Computed values

triclinic Co$_{6}$PtNi$_{2}$Al$_{3}$ (P-1)
functional: DFT-r2SCAN
N(E) within ~0.4 eV of E$_{F}$: 0.796 states/eV per atom
near-E$_{F}$ spin polarization: -60.06 %
highest spin magnetic moment among all atomic sites: 1.898 μ_B

tetragonal FeIr$_{3}$Rh$_{12}$ (P4/mmm)
functional: DFT-HSE06
N(E) within ~0.4 eV of E$_{F}$: 0.797 states/eV per atom
near-E$_{F}$ spin polarization: 1.52 %
highest spin magnetic moment among all atomic sites: 3.752 μ_B

hexagonal Zr$_{6}$CuSb$_{2}$ (P-62m), In$_{\mathrm{Sb}}$, 25% In
functional: MS1
N(E) within ~0.4 eV of E$_{F}$: 0.941 states/eV per atom

LaYAuZn (P4mm), neutral Au interstitial, 32-atom cell
functional: DFT-r2SCAN
N(E) within ~0.4 eV of E$_{F}$: 0.746 states/eV per atom

triclinic Hf$_{3}$Ni$_{4}$As$_{4}$ (P1), Si$_{\mathrm{As}}$ (site 1 of 4), 1 in 12
functional: DFT-PBEsol
N(E) within ~0.4 eV of E$_{F}$: 0.380 states/eV per atom

Ti2CoIn (P-1), Al substituting for Co, 1 in 6
functional: BEEF-vdW
remark: doubtful: the average over energy may be far from the value at the Fermi level itself, and can even change the other way
N(E) within ~0.4 eV of E$_{F}$: 0.907 states/eV per atom

rhombohedral BaPdZnAl (R3m), Pd$_{\mathrm{Zn}}^{0}$, 32-atom cell
functional: DFT-HSE06
N(E) within ~0.4 eV of E$_{F}$: 0.531 states/eV per atom

monoclinic MgYPd$_{4}$Pb$_{2}$ (C2/m)
functional: DFT-PBEsol
N(E) within ~0.4 eV of E$_{F}$: 0.427 states/eV per atom

triclinic ScHf$_{5}$N$_{5}$ (P-1), V$_{\mathrm{Hf}}^{0}$ (site 3 of 3), 33-atom cell
functional: optB88-vdW
N(E) within ~0.4 eV of E$_{F}$: 0.318 states/eV per atom

hexagonal ordered Hf$_{0.125}$Zr$_{0.875}$N (P-6m2), S$_{\mathrm{N}}$ (site 1 of 4), 3.12% S
functional: r2SCAN+rVV10
N(E) within ~0.4 eV of E$_{F}$: 0.262 states/eV per atom

monoclinic IrPd$_{3}$Ge$_{2}$Si$_{2}$ (Pm), Cu$_{\mathrm{Ge}}$ (site 1 of 2), 1 in 8
functional: DFT-PBEsol
N(E) within ~0.4 eV of E$_{F}$: 0.272 states/eV per atom

hexagonal Mg$_{15}$Si (P-6m2), V$_{\mathrm{Mg}}^{0}$ (site 3 of 5), 48-atom cell
functional: DFT-PBEsol
remark: doubtful
N(E) within ~0.4 eV of E$_{F}$: 0.400 states/eV per atom

tetragonal Pt$_{3}$Al (P4/mbm), Na$_{\mathrm{Pt}}$ (site 3 of 3), 8.33% Na
functional: GAM
N(E) within ~0.4 eV of E$_{F}$: 0.494 states/eV per atom

Mg3Pd12Al (P4/mmm), neutral Pd vacancy (site 2 of 5), 32-atom cell
functional: r2SCAN-L
N(E) within ~0.4 eV of E$_{F}$: 0.785 states/eV per atom

A15 Nb$_{3}$Ir, Si$_{\mathrm{Ir}}$, 12.5% Si
functional: TM
N(E) within ~0.4 eV of E$_{F}$: 0.744 states/eV per atom

V3Rh5 (Amm2)
functional: BEEF-vdW
N(E) within ~0.4 eV of E$_{F}$: 1.062 states/eV per atom

Sr2IrPtSn4 (Amm2)
functional: r2SCAN+SOC
N(E) within ~0.4 eV of E$_{F}$: 0.378 states/eV per atom

triclinic LaAu$_{3}$Ge (P1), Sb$_{\mathrm{Ge}}$, 1 in 7
functional: DFT-r2SCAN
N(E) within ~0.4 eV of E$_{F}$: 0.420 states/eV per atom

tetragonal Zr$_{4}$Ru (I4/m), Ru$_{\mathrm{Zr}}^{0}$, 25-atom cell
functional: DFT-HSE06
N(E) within ~0.4 eV of E$_{F}$: 0.748 states/eV per atom

tetragonal ordered LaPt$_{2}$Ga$_{0.5}$Al$_{1.5}$ (P-4m2), V$_{\mathrm{Al}}^{0}$ (5-fold site), 40-atom cell
functional: DFT-PBEsol
N(E) within ~0.4 eV of E$_{F}$: 0.663 states/eV per atom

rhombohedral TaMoS$_{4}$ (R3m)
functional: DFT (LDA)
N(E) within ~0.4 eV of E$_{F}$: 0.348 states/eV per atom

cubic FeCo$_{2}$Ga (Fm-3m)
functional: DFT (LDA)
N(E) within ~0.4 eV of E$_{F}$: 0.601 states/eV per atom
near-E$_{F}$ spin polarization: -25.57 %
highest spin magnetic moment among all atomic sites: 2.696 μ_B

rhombohedral Ag$_{2}$CoSn$_{3}$Se$_{8}$ (R-3m), V$_{\mathrm{Sn}}^{0}$, 28-atom cell
functional: DFT (LDA)
N(E) within ~0.4 eV of E$_{F}$: 0.485 states/eV per atom
total spin moment per cell: 0.000 μ_B
highest spin magnetic moment among all atomic sites: 0.000 μ_B

hexagonal HfNiGa (P-62m)
functional: HISS
N(E) within ~0.4 eV of E$_{F}$: 0.238 states/eV per atom

tetragonal Hf$_{2}$Ni$_{9}$Sn (P4/mmm), Ni$_{\mathrm{Sn}}^{0}$, 48-atom cell
functional: DFT-r2SCAN
N(E) within ~0.4 eV of E$_{F}$: 0.597 states/eV per atom
near-E$_{F}$ spin polarization: -19.10 %
total spin moment per cell: 2.288 μ_B
highest spin magnetic moment among all atomic sites: 1.047 μ_B

Heusler TiCu$_{2}$Al, Re$_{\mathrm{Ti}}$, 1 in 8
functional: DFT-HSE06
N(E) within ~0.4 eV of E$_{F}$: 0.362 states/eV per atom

hexagonal ZrCr$_{6}$Ge$_{6}$ (P6/mmm), C$_{\mathrm{i}}^{0}$, 39-atom cell
functional: OFR2
N(E) within ~0.4 eV of E$_{F}$: 0.795 states/eV per atom

tetragonal Ba$_{2}$RhAgN (P4/mmm), Au$_{\mathrm{Ag}}$, 1 in 6
functional: DFT (LDA)
N(E) within ~0.4 eV of E$_{F}$: 0.409 states/eV per atom

trigonal TiVPt$_{3}$Si$_{5}$ (P3m1), Ag$_{\mathrm{Pt}}$ (site 3 of 3), 1 in 9
functional: r2SCAN+rVV10
N(E) within ~0.4 eV of E$_{F}$: 0.536 states/eV per atom
near-E$_{F}$ spin polarization: 16.63 %
total spin moment per cell: 5.598 μ_B
highest spin magnetic moment among all atomic sites: 1.684 μ_B

trigonal Sc$_{6}$PtBi$_{2}$ (P31m)
functional: r2SCAN+SOC
N(E) within ~0.4 eV of E$_{F}$: 1.096 states/eV per atom

monoclinic TaMo$_{3}$Se$_{8}$ (Pm), Fe$_{\mathrm{Mo}}$ (site 3 of 3), 1 in 6
functional: DFT-PBEsol
N(E) within ~0.4 eV of E$_{F}$: 0.186 states/eV per atom

tetragonal V$_{2}$Ir$_{9}$Zn (P4/mmm), Cr$_{\mathrm{V}}$, 1 in 8
functional: DFT-HSE06
N(E) within ~0.4 eV of E$_{F}$: 0.532 states/eV per atom